## hexagonal GaN, Be_Ga-Zn_Ga associate
r2SCAN meta-GGA results
energy of the lowest-lying structure found with net charge -2 and pair distance 4.5 Å, referenced to the closest pair: -0.14 eV

## m-HfO2, Al_Hf-Ta_Hf associate
r2SCAN meta-GGA results
energy of the lowest-lying structure found with net charge 0 and pair distance 4.54 Å, referenced to the closest pair: 0.23 eV